DFT results

compound, method, remark, result
"germanium/Si0.78125Ge0.21875 interface, strained to Ge (001)", HSE06 + SOC, -, conduction band offset Ec(Si0.78125Ge0.21875) − Ec(Ge) -0.592 eV; valence band offset Ev(Ge) − Ev(Si0.78125Ge0.21875) 0.415 eV; computed energy gap of Ge 0.716 eV; computed energy gap of Si0.78125Ge0.21875 0.539 eV
"In0.5Ga0.5As0.5P0.5/In0.4375Al0.5625As0.125P0.875 interface, strained to GaAs (001)", HSE06 + SOC, -, conduction band offset Ec(In0.4375Al0.5625As0.125P0.875) − Ec(In0.5Ga0.5As0.5P0.5) 0.242 eV; valence band offset Ev(In0.5Ga0.5As0.5P0.5) − Ev(In0.4375Al0.5625As0.125P0.875) 0.549 eV; computed energy gap of In0.5Ga0.5As0.5P0.5 1.32 eV; computed energy gap of In0.4375Al0.5625As0.125P0.875 2.11 eV
Si/Si0.6875Ge0.1875Sn0.125 on Si0.96875Sn0.03125(001), HSE06 + SOC, -, conduction band offset Ec(Si0.6875Ge0.1875Sn0.125) − Ec(Si) 0.125 eV; valence band offset Ev(Si) − Ev(Si0.6875Ge0.1875Sn0.125) -0.567 eV; computed energy gap of Si 1.03 eV; computed energy gap of Si0.6875Ge0.1875Sn0.125 0.585 eV
GaAs0.375Sb0.625/In0.1875Al0.75Ga0.0625As0.9375Sb0.0625 on InP(001), HSE06 + SOC, -, conduction band offset Ec(In0.1875Al0.75Ga0.0625As0.9375Sb0.0625) − Ec(GaAs0.375Sb0.625) 0.258 eV; valence band offset Ev(GaAs0.375Sb0.625) − Ev(In0.1875Al0.75Ga0.0625As0.9375Sb0.0625) 0.762 eV; computed energy gap of GaAs0.375Sb0.625 0.648 eV; computed energy gap of In0.1875Al0.75Ga0.0625As0.9375Sb0.0625 1.67 eV
"silver tantalate/strontium stannate interface, strained to GdScO3 (001)", a dielectric-dependent hybrid + SOC, this method failed a lab check: barrier for electrons, conduction band offset Ec(SrSnO3) − Ec(AgTaO3) 0.0289 eV
"In0.5625Ga0.4375As/In0.4375Al0.4375Ga0.125As interface, strained to InP (001)", HSE06 + SOC, -, conduction band offset Ec(In0.4375Al0.4375Ga0.125As) − Ec(In0.5625Ga0.4375As) 0.460 eV; valence band offset Ev(In0.5625Ga0.4375As) − Ev(In0.4375Al0.4375Ga0.125As) 0.232 eV; computed energy gap of In0.5625Ga0.4375As 0.601 eV; computed energy gap of In0.4375Al0.4375Ga0.125As 1.29 eV
CdTe/MgS0.125Te0.875 on CdTe(110), HSE06 + SOC, -, conduction band offset Ec(MgS0.125Te0.875) − Ec(CdTe) 0.656 eV; valence band offset Ev(CdTe) − Ev(MgS0.125Te0.875) 0.608 eV; computed energy gap of CdTe 1.27 eV; computed energy gap of MgS0.125Te0.875 2.53 eV
"GaAs0.4375Sb0.5625/In0.5Al0.1875Ga0.3125As interface, strained to InP (001)", HSE06 + SOC, -, conduction band offset Ec(In0.5Al0.1875Ga0.3125As) − Ec(GaAs0.4375Sb0.5625) -0.306 eV; valence band offset Ev(GaAs0.4375Sb0.5625) − Ev(In0.5Al0.1875Ga0.3125As) 0.544 eV; computed energy gap of GaAs0.4375Sb0.5625 0.693 eV; computed energy gap of In0.5Al0.1875Ga0.3125As 0.931 eV
"lanthanum gallate/potassium niobate interface, strained to SrTiO3 (001)", a dielectric-dependent hybrid + SOC, this method failed a lab check: barrier for electrons, conduction band offset Ec(KNbO3) − Ec(LaGaO3) -2.73 eV
"In0.375Ga0.625P0.125Sb0.875/InAs0.25P0.5625Sb0.1875 interface, strained to GaSb (001)", HSE06 + SOC, -, conduction band offset Ec(InAs0.25P0.5625Sb0.1875) − Ec(In0.375Ga0.625P0.125Sb0.875) -0.434 eV; valence band offset Ev(In0.375Ga0.625P0.125Sb0.875) − Ev(InAs0.25P0.5625Sb0.1875) 0.561 eV; computed energy gap of In0.375Ga0.625P0.125Sb0.875 0.394 eV; computed energy gap of InAs0.25P0.5625Sb0.1875 0.521 eV
"lead titanate/KTa0.5Sb0.5O3 interface, strained to Sr0.5Pb0.5Hf0.5Ti0.5O3 (001)", a dielectric-dependent hybrid + SOC, this method failed a lab check: barrier for electrons, conduction band offset Ec(KTa0.5Sb0.5O3) − Ec(PbTiO3) 0.953 eV
"In0.4375Ga0.5625As0.1875P0.8125/In0.5625Al0.25Ga0.1875As0.0625P0.9375 interface, strained to GaAs (001)", HSE06 + SOC, -, conduction band offset Ec(In0.5625Al0.25Ga0.1875As0.0625P0.9375) − Ec(In0.4375Ga0.5625As0.1875P0.8125) 0.154 eV; valence band offset Ev(In0.4375Ga0.5625As0.1875P0.8125) − Ev(In0.5625Al0.25Ga0.1875As0.0625P0.9375) 0.187 eV; computed energy gap of In0.4375Ga0.5625As0.1875P0.8125 1.74 eV; computed energy gap of In0.5625Al0.25Ga0.1875As0.0625P0.9375 2.08 eV
Ge0.9375Sn0.0625/Si0.53125Ge0.46875 on Si0.75Ge0.25(001), HSE06 + SOC, -, conduction band offset Ec(Si0.53125Ge0.46875) − Ec(Ge0.9375Sn0.0625) -0.184 eV; valence band offset Ev(Ge0.9375Sn0.0625) − Ev(Si0.53125Ge0.46875) 0.703 eV; computed energy gap of Ge0.9375Sn0.0625 0.401 eV; computed energy gap of Si0.53125Ge0.46875 0.920 eV
"Ca0.5Pb0.5Zr0.5Ge0.5O3/sodium antimonate interface, strained to Ca0.5Pb0.5Zr0.5Ge0.5O3 (001)", a dielectric-dependent hybrid + SOC, this method failed a lab check: barrier for electrons, conduction band offset Ec(NaSbO3) − Ec(Ca0.5Pb0.5Zr0.5Ge0.5O3) -3.06 eV
"In0.5625Al0.0625Ga0.375As/In0.1875Al0.8125As0.75Sb0.25 interface, strained to InP (001)", HSE06 + SOC, -, conduction band offset Ec(In0.1875Al0.8125As0.75Sb0.25) − Ec(In0.5625Al0.0625Ga0.375As) 0.870 eV; valence band offset Ev(In0.5625Al0.0625Ga0.375As) − Ev(In0.1875Al0.8125As0.75Sb0.25) 0.0698 eV; computed energy gap of In0.5625Al0.0625Ga0.375As 0.691 eV; computed energy gap of In0.1875Al0.8125As0.75Sb0.25 1.63 eV
In0.875Ga0.125As/AlAs0.6875Sb0.3125 on In0.375Al0.625As(001), HSE06 + SOC, -, conduction band offset Ec(AlAs0.6875Sb0.3125) − Ec(In0.875Ga0.125As) 0.944 eV; valence band offset Ev(In0.875Ga0.125As) − Ev(AlAs0.6875Sb0.3125) 0.278 eV; computed energy gap of In0.875Ga0.125As 0.376 eV; computed energy gap of AlAs0.6875Sb0.3125 1.60 eV
"In0.5Ga0.5As0.9375Sb0.0625/Al0.6875Ga0.3125As0.375Sb0.625 interface, strained to InP (001)", HSE06 + SOC, -, conduction band offset Ec(Al0.6875Ga0.3125As0.375Sb0.625) − Ec(In0.5Ga0.5As0.9375Sb0.0625) 1.01 eV; valence band offset Ev(In0.5Ga0.5As0.9375Sb0.0625) − Ev(Al0.6875Ga0.3125As0.375Sb0.625) -0.181 eV; computed energy gap of In0.5Ga0.5As0.9375Sb0.0625 0.562 eV; computed energy gap of Al0.6875Ga0.3125As0.375Sb0.625 1.39 eV
"lead metastannate/potassium tantalate interface, strained to KNb0.5Sb0.5O3 (001)", a dielectric-dependent hybrid + SOC, this method failed a lab check: barrier for electrons, conduction band offset Ec(KTaO3) − Ec(PbSnO3) -0.0250 eV
"Si0.46875Ge0.53125/silicon interface, strained to Si0.75Ge0.25 (001)", HSE06 + SOC, -, conduction band offset Ec(Si) − Ec(Si0.46875Ge0.53125) -0.344 eV; valence band offset Ev(Si0.46875Ge0.53125) − Ev(Si) 0.426 eV; computed energy gap of Si0.46875Ge0.53125 0.879 eV; computed energy gap of Si 0.961 eV
"Al0.0625Ga0.9375As0.5625Sb0.4375/In0.5Al0.5As interface, strained to In0.375Al0.625As (001)", HSE06 + SOC, -, conduction band offset Ec(In0.5Al0.5As) − Ec(Al0.0625Ga0.9375As0.5625Sb0.4375) -0.00149 eV; valence band offset Ev(Al0.0625Ga0.9375As0.5625Sb0.4375) − Ev(In0.5Al0.5As) 0.624 eV; computed energy gap of Al0.0625Ga0.9375As0.5625Sb0.4375 0.845 eV; computed energy gap of In0.5Al0.5As 1.47 eV
InAs/Al0.5625Ga0.4375As0.1875Sb0.8125 on InP(001), HSE06 + SOC, -, conduction band offset Ec(Al0.5625Ga0.4375As0.1875Sb0.8125) − Ec(InAs) 1.15 eV; valence band offset Ev(InAs) − Ev(Al0.5625Ga0.4375As0.1875Sb0.8125) -0.333 eV; computed energy gap of InAs 0.319 eV; computed energy gap of Al0.5625Ga0.4375As0.1875Sb0.8125 1.13 eV
"In0.4375Ga0.5625As/In0.5Ga0.5P interface, strained to GaAs (001)", HSE06 + SOC, -, conduction band offset Ec(In0.5Ga0.5P) − Ec(In0.4375Ga0.5625As) 0.529 eV; valence band offset Ev(In0.4375Ga0.5625As) − Ev(In0.5Ga0.5P) 0.626 eV; computed energy gap of In0.4375Ga0.5625As 0.784 eV; computed energy gap of In0.5Ga0.5P 1.94 eV
"Sr0.5Pb0.5Ti0.25Ge0.75O3/SrHf0.25Ti0.75O3 interface, strained to SrHf0.25Ti0.75O3 (001)", a dielectric-dependent hybrid + SOC, this method failed a lab check: barrier for electrons, conduction band offset Ec(SrHf0.25Ti0.75O3) − Ec(Sr0.5Pb0.5Ti0.25Ge0.75O3) -0.0747 eV
"Zn0.5625Cd0.4375Se/Zn0.25Mg0.75Se0.75Te0.25 interface, strained to Zn0.625Cd0.375Se (001)", HSE06 + SOC, -, conduction band offset Ec(Zn0.25Mg0.75Se0.75Te0.25) − Ec(Zn0.5625Cd0.4375Se) 0.751 eV; valence band offset Ev(Zn0.5625Cd0.4375Se) − Ev(Zn0.25Mg0.75Se0.75Te0.25) 0.0182 eV; computed energy gap of Zn0.5625Cd0.4375Se 1.80 eV; computed energy gap of Zn0.25Mg0.75Se0.75Te0.25 2.57 eV
Zn0.625Cd0.375Se/Zn0.125Mg0.875S0.375Se0.625 on Zn0.625Cd0.375Se(001), HSE06 + SOC, -, conduction band offset Ec(Zn0.125Mg0.875S0.375Se0.625) − Ec(Zn0.625Cd0.375Se) 0.716 eV; valence band offset Ev(Zn0.625Cd0.375Se) − Ev(Zn0.125Mg0.875S0.375Se0.625) 0.906 eV; computed energy gap of Zn0.625Cd0.375Se 1.85 eV; computed energy gap of Zn0.125Mg0.875S0.375Se0.625 3.47 eV
"β-Al0.75In0.25GaO3/β-Al1.5In0.25Ga0.25O3 interface, strained to β-Al1.25Ga0.75O3 (010)", a dielectric-dependent hybrid + SOC, -, conduction band offset Ec(β-Al1.5In0.25Ga0.25O3) − Ec(β-Al0.75In0.25GaO3) 0.505 eV; computed energy gap of β-Al0.75In0.25GaO3 5.68 eV; computed energy gap of β-Al1.5In0.25Ga0.25O3 6.44 eV
"GaAs0.1875P0.25Sb0.5625/aluminum phosphide interface, strained to GaAs (001)", HSE06 + SOC, -, conduction band offset Ec(AlP) − Ec(GaAs0.1875P0.25Sb0.5625) -0.642 eV; valence band offset Ev(GaAs0.1875P0.25Sb0.5625) − Ev(AlP) 1.55 eV; computed energy gap of GaAs0.1875P0.25Sb0.5625 0.977 eV; computed energy gap of AlP 1.89 eV
"GaAs0.75Sb0.25/indium phosphide interface, strained to InP (001)", HSE06 + SOC, -, conduction band offset Ec(InP) − Ec(GaAs0.75Sb0.25) 0.0554 eV; valence band offset Ev(GaAs0.75Sb0.25) − Ev(InP) 0.728 eV; computed energy gap of GaAs0.75Sb0.25 0.600 eV; computed energy gap of InP 1.38 eV
"gallium nitride/In0.125Al0.375Ga0.5N interface, strained to GaN (0001)", HSE06 + SOC, -, conduction band offset Ec(In0.125Al0.375Ga0.5N) − Ec(GaN) 0.0367 eV; computed energy gap of GaN 3.22 eV
"Si0.5Ge0.5/Si0.15625Ge0.84375 interface, strained to Si0.5Ge0.5 (001)", HSE06 + SOC, -, conduction band offset Ec(Si0.15625Ge0.84375) − Ec(Si0.5Ge0.5) 0.188 eV; valence band offset Ev(Si0.5Ge0.5) − Ev(Si0.15625Ge0.84375) -0.361 eV; computed energy gap of Si0.5Ge0.5 0.968 eV; computed energy gap of Si0.15625Ge0.84375 0.794 eV
"lead titanate/calcium stannate interface, strained to NdScO3 (001)", a dielectric-dependent hybrid + SOC, this method failed a lab check: barrier for electrons, conduction band offset Ec(CaSnO3) − Ec(PbTiO3) 0.494 eV
"In0.125Ga0.875As/Al0.1875Ga0.8125As0.5625Sb0.4375 interface, strained to GaAs (001)", HSE06 + SOC, -, conduction band offset Ec(Al0.1875Ga0.8125As0.5625Sb0.4375) − Ec(In0.125Ga0.875As) 0.446 eV; valence band offset Ev(In0.125Ga0.875As) − Ev(Al0.1875Ga0.8125As0.5625Sb0.4375) -0.446 eV; computed energy gap of In0.125Ga0.875As 1.09 eV; computed energy gap of Al0.1875Ga0.8125As0.5625Sb0.4375 1.09 eV